First-principles data

[HSE06] BN (space group F-43m), As on N's site, charge +2 (remark: rough, as its electronic state depends on the k-points; the force constants are rough): As–B bond-stretching stiffness for each of the 3 B atoms closest to As = 22.5 eV/Å², bond-stretching force constant k between As and its 4th closest B atom = 9.0 eV/Å²